Simulation summary

Al-Cu compound AlCu in R-3m, neutral Cu vacancy, 32-atom supercell / PBE+D3(BJ) (remark: doubtful: the k-mesh, or the interpolation on it, may be too coarse) / electronic density of states near the Fermi level (within about 0.4 eV) 0.320 states/eV per atom